r²SCAN predicts that Bi2Cl5F [I4/mmm] has a ρ of 3.545 g/cc, an avg. NN distance rNN of 2.540 angstrom, a unit-cell parameter a of 7.624 angstrom, a lattice parameter c of 9.898 angstrom, a F–neighbour distance averaged over the 2 closest atoms of 2.281 angstrom and a Cl–neighbour distance averaged over the 2 closest atoms of 2.696 angstrom.
PBE+D3(BJ) gives an As_S center (site 2 of 2) in In2SeS [Pm] (on 1 of 8 sublattice sites) a substitution energy of 1.76 eV.